{"compound": "Pb5STeSe3", "space_group": "Imm2, #44", "method": "DFT (PBEsol)", "remark": "doubtful: the cell and its end members may not have kept one structure", "energy of mixing from Pb5SSe4 and Pb5STe4 in the Immm structure [meV/atom]": 11.91}